Computed values

According to r2SCAN+rVV10//rev-vdW-DF2, Co(CH3C(O)CHC(CH2)O) adsorbed on Co(0001) (remark: the same calculation in rev-vdW-DF2 missed its lab check) has a formation energy ΔE_f with respect to solid cobalt and gaseous CH4, H2O and H2 of 5.52 eV.

According to ωB97M-V/C-PCM//B3LYP-D4, HF-induced splitting of GeH3-SiH3 (SiGe model cluster) at its Ge–Si bond under aqueous conditions (3 more waters included explicitly, 1 mol dm⁻³ etchant, proceeds directly with no adduct) (remark: this method missed its lab check) has a Gibbs free energy of the reactant complex relative to the separated reactants at 25 °C of 37.3 kJ mol⁻¹, a free-energy barrier from the separated reactants for Ge–F bond formation and Ge–Si bond cleavage with hydrogen transfer at 25 °C of 185.1 kJ mol⁻¹ and a Gibbs free energy change from the separated reactants to the product complex at 25 °C of 17.0 kJ mol⁻¹.

According to LAK on r2SCAN geometries, a Ga atom (neighbours O at 1.82, 1.84, 1.87 and 1.89 Å; nearest metal Zn at 2.96 Å; 6.97 Å from the defect) at an O vacancy (charge +1; the missing O was bonded to 2 Ga and 1 Zn; nearest metals Zn at 2.0 Å, Ga at 2.3 Å, Ga at 2.4 Å, Ga at 3.0 Å and In at 3.4 Å) in amorphous multicomponent oxide with In, Ga and Zn cations in a mole ratio of 1:3:2 (remark: not checked against measurements; a learned potential made the glass; the isotropic part lacks core polarization; this form is never the stable one in HSE06) has a ⁶⁹Ga isotropic HFC constant of 37.4 MHz, a ⁶⁹Ga principal hyperfine coupling (smallest in magnitude) of 35.0 MHz, an intermediate-magnitude principal value of the ⁶⁹Ga hyperfine tensor of 35.8 MHz and a largest-magnitude principal component of the gallium-69 hyperfine interaction of 41.3 MHz.

At the a mean-field microkinetic model on rev-vdW-DF2 (worse than guessing on published processes) level, thermal atomic layer deposition of CoSi from sequential pulses of cyclopentadienylcobalt dicarbonyl and Si3H8 on the Co/Si-terminated CoSi(100) surface (doses: 10 Pa for 2 s then 100 Pa for 10 s, with 5 s purges) (remark: this model missed its lab check; growth from the precursor alone may be false; the model has no sink for the precursor's carbon, so any that stays limits growth; self-limited growth, off the film's composition, with solid C favoured) shows a net Co growth per cycle at 400 °C of 0.15 atoms/nm² and a net Si growth per cycle at 400 °C of 0.31 atoms/nm².

At the r2SCAN+rVV10 level, the reaction [C2H5O]* + MoO2Cl2 → Cl* + [C2H5O]MoO2Cl at a full inhibitor layer of ethanol (bound by EtOH → C2H5O* + ½ H2; 5.7 per nm²) on bare Ru(0001) slab (1.57 nm² of surface per supercell) (remark: not checked against measurements; a higher saddle may lie on the way; a lower path may exist; the top may be a constrained point on the way into the layer) shows an energy of the transition state with respect to the separated reactants of -0.32 eV.

At the ωB97M-V//ωB97X-D3(BJ) level, the gas-phase dissociation SbH2(NH2)⁺ → SbH2⁺ + NH2 (remark: not checked against measurements) shows a reaction energy for dissociation at 0 K of 2.61 eV.

According to ωB97X-D3(BJ), the product complex of the gas-phase reaction Si(OCH3)3(CH2CH2CH3) + SiF(OH)(OSiH3)2 → Si(OCH3)2(CH2CH2CH3)(OSiF(OSiH3)2) + CH3OH (singlet; second reactant: a molecular model of a silanol beside a fluoride; surface modeled: silica) has a ΔS with respect to the free reactants at 298 K and 1 bar of -214.8 J/(mol K) and an overall charge on the first reactant's atoms by Hirshfeld (stockholder) partitioning of 0.21 e.

At the r2SCAN+rVV10 level, Si(nPr)Cl3 adsorbed on amorphous Si3N4 with 4.3 NH2 and 4.3 NH per nm² (non-dissociative adsorption, θ = 0.86 nm⁻²) (remark: one small patch, and a learned potential made the glass; the surface is metastable, as it has a lower form) shows a distortion energy of the surface on adsorption of 0.01 eV, an adsorbate distortion energy of 0.01 eV, an interaction energy between the distorted adsorbate and distorted surface of -0.69 eV and a nonlocal correlation contribution to the adsorption energy (dispersion) of -0.43 eV.

At the r2SCAN with half a core hole level, an O atom (neighbours In at 2.05 Å (which has 5 O), In at 2.25 Å (5 O), In at 2.27 Å (5 O), In at 2.32 Å (6 O)) in amorphous multicomponent oxide with In, Ga and Zn cations in a mole ratio of 3:1:1 (non-defective cell, melt-quench realization 1, spectrum broadened by 1 eV, photon energies calibrated using the experimental ZnO peak) (remark: not checked against measurements; a learned potential made the glass) shows an O K-edge absorption cross section at the 1st of 3 peaks of 1.28 Mb, a σ_abs at O K-edge peak 2 of 3 of 1.05 Mb and a σ_peak (O K-edge XAS, peak 3 of 3) of 0.47 Mb.

At the transition-state theory on ωB97M-V//r2SCAN+rVV10 level, the reaction PH3(g) + H* → PH2* + H2(g) (exchange with a surface group; the two bonds swap partners) at a surface Ge atom next to Si on Si(001)-(2×1)-H surface (slab model with a 2.36 nm² lateral cell) (remark: not checked against measurements) shows a log10 of the reaction rate per free site in s⁻¹ from the gas at 1 Torr and 400 °C of -14.4, a log10 of the reaction rate per free site in s⁻¹ from the gas at 1 Torr and 600 °C of -10.3, a log10 of the reaction rate per free site in s⁻¹ from the gas at 1 Torr and 800 °C of -7.7, a log10 of the reaction rate per free site in s⁻¹ from the gas at 1 Torr and 1000 °C of -5.8, a log10 of the surface reaction rate constant in s⁻¹, starting from the adsorbed state, at 400 °C of -6.7 and a log10 of the surface reaction rate constant in s⁻¹, starting from the adsorbed state, at 600 °C of -2.4.

According to r²SCAN, an interstitial O2 molecule in 1:3:6 amorphous In-Ga-Zn oxide (ratio In:Ga:Zn) (site: beside a void, form at q = 0: triplet O2, metal bonds: none on either O) (remark: a learned potential made the glass; not checked against measurements, and a related check on crystals missed; one site in one model; includes a lasting rearrangement of the glass) has an effective electron correlation energy (U) of 0.19 eV.

According to HSE06, Er-doped monoclinic Hf0.5Zr0.5O2 (P21/c) with Er on 6.25% of cation sites and charge-compensating vacancies on 1.56% of O sites (zero external stress, random alloy modelled by one Hf15Zr15Er2O63 SQS) (remark: not checked against measurements; 4f levels left out) has a computed energy gap (counting any defect levels) of 5.31 eV.

According to r2SCAN+rVV10, TiI4 on unpassivated RuAl(110) (non-dissociative adsorption, θ = 1.00 nm⁻²) (remark: partly dissociated, with a bond stretched by over 18%; at best metastable, as a reacted form is lower in r2SCAN+rVV10) has a shortest bond from adsorbate Ti to surface Ru of 2.38 angstrom, a shortest bond from adsorbate Ti to surface Al of 2.63 angstrom, a shortest bond from adsorbate I to surface Ru of 2.67 angstrom and a largest change in I–Ti bond distance upon adsorption of 0.484 angstrom.

According to rev-vdW-DF2, CHCCHO* on Cu(111) (remark: this method missed its lab check on binding energies) has an adsorption free energy in the harmonic approximation at 200 °C and 10 Pa of -0.39 eV, an adsorption free energy in the harmonic approximation at 300 °C and 10 Pa of -0.11 eV and an adsorption free energy in the harmonic approximation at 400 °C and 10 Pa of 0.18 eV.

According to rev-vdW-DF2, the reaction Al(CH3)3* → Al(CH3)2* + CH3* on Al-terminated θ-CuAl2(001) precovered with 2.2 dmap per nm² (1.83 nm² cell, dmap: 1-dimethylamino-2-propoxide) (remark: this method missed its lab check on clean surfaces' barriers; the surface itself rearranges; the layer rearranges into a higher form than its reference, and a lower one may exist; getting through the layer probably has a higher barrier) has a transition-state energy relative to the adsorbed reactant of 1.00 eV and an E_TS − E(gas-phase reactant) of -0.13 eV.

At the PBE0-D3(BJ)/SMD//B3LYP-D4 with no outer waters level, the aqueous conversion of [Zn(NO3)(OH)(H2O)3] (distorted octahedral, singlet, ligand bound by 2 O) to [Zn(NO3)(OH)(H2O)2] (tetrahedral, singlet, ligand bound by 1 O) (balanced by liquid water; ligand, in any protonation state: nitrate) (remark: not checked against measurements) shows a Gibbs energy change under standard-state conditions at 25 °C of -10.5 kJ mol⁻¹.